{"formula": "AlC2P", "sg": "I-42d", "xc": "r²SCAN", "total magnetic moment per atom [μB per atom]": 0.00}